{"formula": "rock-salt YSe", "sg": "Fm-3m", "xc": "r²SCAN", "density [g/cm³]": 5.836, "mean distance to the nearest neighbour [Å]": 2.880, "lattice constant a [Å]": 5.760, "mean distance from the Se site to its 6 nearest neighbours [Å]": 2.880, "lab value": "a = 5.711 Å (NaCl type, 298 K)"}